First-principles data

Compound  Space group  Theory  Remark  Magnetic moment [μB per atom]
half-Heusler LiZnAs  F-43m  hybrid DFT (HSE06)  -  0.00
Nb2 O7 Tl2  No. 74  hybrid DFT (HSE06)  -  0.00
Cl3 In1 Mn1  No. 221  r2SCAN+U  -  0.00
Lu1 O3 Pm1  No. 161  DFT (r2SCAN)  4f moments left out  0.00
Ta2S  P-3m1  r2SCAN+rVV10  -  0.00
Cl2 Ge1  No. 43  rev-vdW-DF2  -  0.00
Cl1 Li2 N3  No. 31  DFT (PBE)  -  0.00
Co2 Fe3  No. 62  DFT (PBE)  -  2.29